Simulation summary

RbAuO2 [Cmcm], +1.6% (001) biaxial strain | PBEsol | first-shell Rb bond distance (max.) 3.023 angstrom | lattice strain perpendicular to the (001) planes -0.398 %
CsRbLi4Cl6 [C2/m], -1% (001) biaxial strain | PBE | first-shell Rb bond distance (max.) 4.425 angstrom | lattice strain perpendicular to the (001) planes 0.456 %
RbFePBr [Cc], +1% strain applied along the [001] axis | PBEsol (remark: doubtful) | first-shell Rb bond distance (max.) 3.894 angstrom | mean lateral strain ε_lat -0.396 %
Rb2Se3 [Cmc2_1], -1.5% strain applied along the [010] axis | PBEsol | first-shell Rb bond distance (max.) 3.907 angstrom | mean lateral strain ε_lat 0.451 %
Rb5Cl3Br2 [Immm] | PBEsol | first-shell Rb bond distance (max.) 3.418 angstrom
CsRbSiBrI5 [Imm2], +1.6% (001) biaxial strain | r2SCAN | first-shell Rb bond distance (max.) 4.138 angstrom | lattice strain perpendicular to the (001) planes -1.732 %
Rb2NiTe2 [Immm], +2% strain applied along the [010] axis | PBE | first-shell Rb bond distance (max.) 4.747 angstrom | mean lateral strain ε_lat -0.416 %
KRbY2Cd2As4 [Cm], -1.5% biaxial strain in the (001) plane | PBEsol | first-shell Rb bond distance (max.) 4.250 angstrom | lattice strain perpendicular to the (001) planes 1.152 %
Cs3KRb2Cl3Br3 [Cmm2] | PBE | first-shell Rb bond distance (max.) 4.335 angstrom
RbNaH2O2 [Pm], +3% biaxial strain in the (001) plane, other dimensions held | PBE (remark: doubtful) | first-shell Rb bond distance (max.) 3.679 angstrom
NaRb3H4 [Pmmm], -1% strain applied along the [010] axis | PBE | first-shell Rb bond distance (max.) 3.100 angstrom | mean lateral strain ε_lat 0.173 %
Cs3RbCl4 [Cmmm], +2% (001) biaxial strain | PBE | first-shell Rb bond distance (max.) 3.587 angstrom | lattice strain perpendicular to the (001) planes -0.543 %